Within r²SCAN+rVV10, Ga2CoSe4 (P-3m1) is found to have a V/N of 22.1 A^3/atom.
Within r²SCAN+U+rVV10, Co2P2O7(010) (P21/c) is found to have a surface energy γ of 0.85 J/m2.